Calculated properties

Ru(10-10) (clean surface), HfCl4 adsorbed, lateral cell area 0.92 nm², under 10 Pa of gas by transition-state theory on rev-vdW-DF2//r2SCAN+rVV10 (remark: this method missed its lab check on desorption; its electronic state is in doubt; r2SCAN+rVV10's magnetism here may be an artefact) => log10 of the equilibrium fractional coverage by the intact molecule, ignoring reactions (250 °C) 0.0
gas-phase reaction [Sb(OSiMe3)3]2 → 2 Sb(OSiMe3)3 by r2SCAN-D4//PBE0-D3(BJ) (remark: not checked against measurements; the dimer is a loose pair) => dissociation enthalpy at 298 K 58.9 kJ/mol
the reaction MoCl5* + Si* → MoCl4* + SiCl* on Si-terminated hexagonal MoSi2(10-11) by optB88-vdW//rev-vdW-DF2 (remark: this method puts whole depositions too far uphill; the surface itself rearranges) => reaction energy (each species adsorbed separately) -0.38 eV
amorphous In-Ga oxide (In:Ga = 1:2), Ga atom (bonded to 5 O; to 6 O without the defect; 3.71 Å from the defect) at an O vacancy (charge 0; the missing O was bonded to 1 In and 2 Ga; nearest metals Ga at 1.4 Å, Ga at 2.0 Å, In at 2.1 Å, Ga at 3.4 Å and Ga at 3.4 Å) by DFT (r2SCAN) (remark: not checked against measurements; a learned potential made the glass; with the core hole its sign may differ) => initial-state Ga 1s binding-energy shift (relative to its element's mean in the defect-free film) 0.43 eV, initial-state Ga 1s binding-energy shift (relative to the same atom without the defect) 0.32 eV
zb-AlN:Ge with Ge on 6.25% of cation sites and compensating cation vacancies on 2.08%, relaxed lattice parameters and positions (zero stress), one Al44Ge3N48 SQS, no configurational averaging by r2SCAN+rVV10 (remark: not checked against measurements) => energy relative to the wurtzite phase 48.9 meV per formula unit
amorphous 1:1:4 indium-gallium-zinc oxide, O atom (bonded to 1 In, 1 Ga and 1 Zn at 1.87 to 2.10 Å), quenched structure 1, no defects by HSE06 on r2SCAN geometries (remark: such values missed their lab check; a learned potential made the glass) => quadrupole coupling C_Q of ¹⁷O 5.60 MHz
splitting of the Zn(OH)(H2O)2-OGa(OH)2(H2O) cluster at its Zn-O linkage by OH⁻ in aqueous medium (model for IGZO, ITO and other In, Ga, Zn or Sn oxides), hydrolysis in 1 M etchant with 3 extra explicit solvent waters by ωB97M-V/SMD//B3LYP-D4 (remark: this method missed its lab check; includes the metal's uptake of water; the metal may hold too few waters; forms with a further bridge, which can be much lower, were left out) => electronic energy of the reactant complex relative to the separated reactants -113.3 kJ/mol, electronic energy of the transition state relative to the separated reactants (Zn-O breaks) -80.2 kJ/mol, electronic energy of the product complex relative to the separated reactants -101.6 kJ/mol
ScZn2 in P6_3/mmc, no. 194 by r2SCAN+rVV10//rev-vdW-DF2 (remark: not checked against measurements; counts from a magnetic state of an element, which rev-vdW-DF2 finds nonmagnetic) => formation energy -0.40 eV per atom
amorphous In-Ga-Zn oxide (In:Ga:Zn = 2:1:1), Ga atom (bonded to 5 O at 1.88 to 2.01 Å), defect-free, quenched sample 7 by HSE06 on r2SCAN geometries (remark: such values missed their lab check; a learned potential made the glass; the sign means little, as η is near 1) => quadrupole coupling C_Q of ⁷¹Ga -8.8 MHz
the gas-phase reaction SiPh(OMe)3 → Si(OMe)3 + Ph by ωB97M-V//PBE0-D3(BJ) in PySCF (remark: not checked against measurements) => bond dissociation enthalpy at 298 K 457.8 kJ/mol
bare Cu(111), O atom (bonded to C, and to Cu of the surface; accepting an H bond from O) of intact adsorbed hexafluoroacetylacetone (enol), coverage 1.14 per nm² by r2SCAN ΔSCF on r2SCAN+rVV10 geometries (remark: not checked against measurements) => core-level O 1s binding-energy shift (relative to O bonded to C in gaseous Hhfac, after adding the adsorbate-free surface's work function) -3.48 eV, initial-state part of the O 1s shift (relative to O bonded to C in gaseous Hhfac, after adding the adsorbate-free surface's work function) -0.66 eV, final-state (screening) part of the O 1s shift (relative to O bonded to C in gaseous Hhfac, after adding the adsorbate-free surface's work function) -2.82 eV
N_Si in RhSi(011) (MnP type, Si termination, depth 1.4 Å), nitrogen atom shifts off its nominal site on relaxing, crystal axes b < a < c by RPBE on rescaled rev-vdW-DF2 geometries (remark: the same calculation in rev-vdW-DF2 missed its lab check on pure metals) => substitution energy (N taken from gaseous NH3 minus 3/2 H2, Si returned to solid Si) 4.11 eV, segregation energy (from the like site 4.2 Å deep, negative if this site is favored) -0.81 eV
the reaction Al(C2H5)(Cp)* → Al(C2H5)* + (Cp)* on Al-terminated RuAl(100) by harmonic transition-state theory on optB88-vdW//rev-vdW-DF2 (remark: the same calculation in rev-vdW-DF2 missed its lab check on barriers; the barrier may be too low, as DFT didn't follow the whole path) => log10 of the forward rate constant in s⁻¹ (200 °C) 4.5, log10 of the forward rate constant in s⁻¹ (300 °C) 6.0, log10 of the forward rate constant in s⁻¹ (400 °C) 7.1, log10 of the backward rate constant in s⁻¹ (300 °C, per site at unit coverages) 7.2
non-crystalline SiCN hydrogenated to 21 at.% H (cell formula Si46N32C26H28), reaction Si-H + H2O → Si-OH + H2 of one molecule with one Si-H bond, at one 1.49 Å bond picked as typical, with the attacked Si bonded to 1 H, 1 N and 2 C, and the leaving H to 1 Si, with the molecule beside it, before it reacts by r2SCAN+rVV10 (remark: the glass is a bond-switching model; other bonds change too) => Bader charge of the attacked Si 2.84 e, Bader charge of the leaving H -0.68 e, Bader charge of the molecule's O -1.30 e, Bader charge of the transferred H 0.63 e
H-covered Ge(111), reaction Si3H8(g) + H* → SiH3* + Si2H6(g) (exchange with a surface group; the two bonds swap partners) at a surface Ge atom, 1.25 nm² slab cell by r2SCAN+rVV10 => length of the new Si-Ge bond in the product 2.39 Å
MoCl3 adsorbed on the (110) facet of Mo5Si3 with Si as the terminating layer by rev-vdW-DF2 (remark: this method missed its lab check) => adsorption energy (negative if bound) -4.93 eV, formation energy (against Mo(s), HCl(g) and H2(g)) -3.84 eV